At the r2SCAN+rVV10 level, FeVReO6 (space group P-42_1m, no. 113) shows a net magnetization of 0.00 μB/atom. At the r2SCAN meta-GGA level, TiVN2 (space group R-3m, no. 166) shows a net magnetization of 0.00 μB/atom. At the r2SCAN meta-GGA level, YCo4P3 (space group P4/mmm, no. 123) (remark: the magnetic order is undecided) shows a net magnetization of 0.00 μB/atom. According to DFT (PBE), AgGaSeS (space group Pna2_1, no. 33) has a net magnetization of 0.00 μB/atom. At the r2SCAN meta-GGA level, Rb2TlAlH6 (space group Fm-3m, no. 225) shows a net magnetization of 0.00 μB/atom. At the r2SCAN+U level, Sr4Sn3VO12 (space group P21/m) (remark: the magnetic order is undecided) shows a net magnetization of 0.05 μB/atom. At the r2SCAN meta-GGA level, CsMnHO (space group Ima2, no. 46) shows a net magnetization of 0.00 μB/atom. At the r2SCAN meta-GGA level, RbCu3O4 (space group P4/mmm, no. 123) shows a net magnetization of 0.00 μB/atom. According to r2SCAN meta-GGA, SrSbAs2 (space group C2/m, no. 12) has a net magnetization of 0.00 μB/atom. According to HSE06 hybrid DFT, FeVO4 (space group Cc, no. 9) has a net magnetization of 0.00 μB/atom. At the r2SCAN+rVV10 level, KAuO2 (space group Cmcm, no. 63) shows a net magnetization of 0.00 μB/atom. According to r2SCAN meta-GGA, TlHfF5 (space group Cmcm) has a net magnetization of 0.00 μB/atom. At the DFT (PBEsol) level, Li4PbO4 (space group Cmcm, no. 63) shows a net magnetization of 0.00 μB/atom. According to r2SCAN meta-GGA, OH2BrCl3 (space group Cm) has a net magnetization of 0.00 μB/atom. According to HSE06 hybrid DFT, RbPO3 (space group Cmc2_1, no. 36) has a net magnetization of 0.00 μB/atom. At the r2SCAN+rVV10 level, TlCuSe (space group P63/mmc) shows a net magnetization of 0.00 μB/atom.